{"compound": "clean (10-10) surface of AlN", "system": "surface N atom (bonded to 3 Al, and to C of the adsorbate; 0.1 Å above the adsorbate-free surface's top heavy atom) beside intact adsorbed W(CO)6, coverage 1.08 per nm²", "method": "PBEsol ΔSCF on r2SCAN+rVV10 geometries", "remark": "its lab check passed, but had no case like this; at best metastable, as a reacted form is lower; a bond of the surface opens", "EB(N 1s) (adsorbate-free surface E_vac = 0, calibrated to one experimental line) [eV]": 402.71, "N 1s BE shift from the substrate signal [eV]": 1.36}